Computed values

We ran r2SCAN on HSE06 geometries on interstitial O next to interstitial O in HfO2 in Pca21 (charge -1, spin 1/2, about C1 symmetry) (remark: this charge is never the stable one; the electron may be partly the host's own) and found that its total spin population on the Hf atoms is -0.01 electrons and its total spin population on the O atoms is 1.01 electrons.

We ran r2SCAN meta-GGA on a C vacancy near the interface of SiO2 on 4H-SiC(1-100) (0.2 Å into the 4H-SiC from interface 1, at a site bonded to 1 O + 3 Si) (remark: one site in one model; the defect moves or rebonds away from this site; its rebonding leaves an atom further out short of a bond; not converged with the cell's size; the same calculation in HSE06 missed its lab check) and found that its effective electron correlation energy, U_eff, of the defect in charge state -1 is -0.02 eV.